DFT results

When tetragonal SrTiO<sub>3</sub>(001) with TiO<sub>2</sub> termination, initially bare, after uptake of 9.9 HF/nm² (in-plane supercell area: 1.21 nm2) is calculated with r2SCAN+rVV10 (remark: a rebuilt layer, which a real surface needn't reach), the mean Bader charge per added hydrogen atom bonded to 1 O is 0.65 e and the d(H-O), mean for added H bonded to 1 O is 0.995 Å.
When C54-type TiSi<sub>2</sub>(001), clean and reconstructed, after Br adsorption at 15.3 nm⁻² (in-plane supercell area: 1.57 nm2) is calculated with r2SCAN+rVV10 (remark: a lower structure may exist; a rebuilt layer, which a real surface needn't reach; r2SCAN+rVV10's magnetism here may be an artefact), the mean Bader charge per added bromine atom bonded to 1 Si is -0.67 e and the d(Br-Si), mean for added Br bonded to 1 Si is 2.216 Å.
We ran r2SCAN+rVV10 on GeO<sub>2</sub>(110) (rutile, initially clean) + 3.7 HBr(ads) per nm² (in-plane supercell area: 1.07 nm2) (remark: sensitive to the slab's thickness) and found that its mean Bader charge per added hydrogen atom bonded to 1 O is 0.62 e and its d(H-O), mean for added H bonded to 1 O is 0.990 Å.
When H-terminated 4H-SiC(0001) (one H per top Si) with 12.2 H per nm² replaced by I (in-plane supercell area: 0.98 nm2) is calculated with r2SCAN+rVV10 (remark: a rebuilt layer, which a real surface needn't reach; on the hexagonally stacked one of this polytype's two terraces), the mean Bader charge per added iodine atom bonded to 1 Si is -0.48 e and the d(I-Si), mean for added I bonded to 1 Si is 2.569 Å.